DFT results

ScHfZr2 [Cmmm, #65] by r2SCAN meta-GGA -> phonon-limited resistivity at 300 K 69.3 μΩ cm
AgTaNb2W4 [C2/m, #12] by r2SCAN meta-GGA -> phonon-limited resistivity at 300 K 28.3 μΩ cm
HfTi2WN4 [Pmm2] by r2SCAN meta-GGA -> phonon-limited resistivity at 300 K 53.9 μΩ cm
NbTiB4 [P6/mmm, #191], in the ZrTiB4 lattice by DFT (PBEsol) -> phonon-limited resistivity at 300 K 7.2 μΩ cm